Simulation summary

## Ge₂Sb₂Te₅ (space group R-3m), start: HSE06
G0W0@HSE06 with spin-orbit coupling results
margin of the class by G0W0: 0.58 eV
inversion energy by G0W0 (negative if inverted): -0.58 eV
lasting inversion energy by G0W0: -0.58 eV

## SrGa2BiAs (space group P21/m), start: HSE06
G0W0@HSE06 with spin-orbit coupling results
margin of the class by G0W0: 0.43 eV
inversion energy by G0W0 (negative if inverted): -0.43 eV
lasting inversion energy by G0W0: -0.43 eV

## Bi₂As (bismuth arsenide) (space group C2/m), start: HSE06
G0W0@HSE06 with spin-orbit coupling results
margin of the class by G0W0: 0.06 eV
inversion energy by G0W0 (negative if inverted): -2.38 eV
lasting inversion energy by G0W0: -0.06 eV

## BiMg₃Pd₄ScTe₃ (space group P-43m), start: HSE06
G0W0@HSE06 with spin-orbit coupling results
margin of the class by G0W0: 0.84 eV
inversion energy by G0W0 (negative if inverted): -1.29 eV
lasting inversion energy by G0W0: -0.84 eV

## NaHg4SbTe3 (space group P-43m), start: HSE06
G0W0@HSE06 with spin-orbit coupling results
margin of the class by G0W0: 0.65 eV
inversion energy by G0W0 (negative if inverted): -0.65 eV
lasting inversion energy by G0W0: -0.65 eV

## hexagonal B₂Hf, start: HSE06
G0W0@HSE06 with spin-orbit coupling results
margin of the class by G0W0: 0.09 eV

## As₂AuHgNaSr (space group Pmma), start: HSE06
G0W0@HSE06 with spin-orbit coupling results
margin of the class by G0W0: 0.51 eV
inversion energy by G0W0 (negative if inverted): -0.51 eV
lasting inversion energy by G0W0: -0.51 eV

## Ba-Pb compound BaPb₂ (space group P-3m1), start: HSE06
G0W0@HSE06 with spin-orbit coupling results
margin of the class by G0W0: 0.12 eV
inversion energy by G0W0 (negative if inverted): -2.81 eV
lasting inversion energy by G0W0: -0.12 eV

## InPoSbZn (space group R3m), start: HSE06
G0W0@HSE06 with spin-orbit coupling results
margin of the class by G0W0: 0.07 eV

## In₄Sb₂SeSn (space group I-42m), start: HSE06
G0W0@HSE06 with spin-orbit coupling results
margin of the class by G0W0: 0.05 eV
inversion energy by G0W0 (negative if inverted): 0.05 eV

## Y-Pt-Bi compound YPtBi (space group F-43m), start: HSE06
G0W0@HSE06 with spin-orbit coupling results
margin of the class by G0W0: 0.93 eV
inversion energy by G0W0 (negative if inverted): -0.93 eV

## Nb-In-Sn compound NbIn₃Sn (space group R-3m), start: HSE06
G0W0@HSE06 with spin-orbit coupling results
margin of the class by G0W0: 0.15 eV